First-principles data

According to DFT (PBEsol), ε-iron monosilicide has a mean atomic volume of 10.7 Å3/atom. According to GFN1-xTB (tight binding), SnSi3 (Pmma) (uniaxial strain ∥ [010]: +3%) has a mean atomic volume of 24.6 Å3/atom.